DFT results

CrMoV2 (space group Fm-3m, no. 225) by hybrid DFT (HSE06) (remark: without LO-TO splitting) -> ω_max(Γ) 319 cm-1
Sc3Ti3Ru2Al4 (space group I4/mmm), +2.25% shear strain between [100] and [001] by HISS -> density of states N(E) averaged over approximately EF ± 0.4 eV 0.454 states/eV per atom, strain energy per atom 2.652 meV atom⁻¹, τ_shear 2.352 GPa